Calculated properties

Within r2SCAN, a P substitutional on O in monoclinic hafnium oxide (space group P2_1/c) (on O bonded to 4 Hf at 2.20 Å on average, magnetization 0 μB per cell at charge +5 and 1 μB per cell at charge +4, not the lowest-energy form at charge +5) (remark: it has rearranged away from the named sites; one charge is never the lowest (negative U); an unsure charge correction; such energies were too low in their lab check) is found to have an Eem^vert (e⁻ capture, initial q = +5) of 0.89 eV.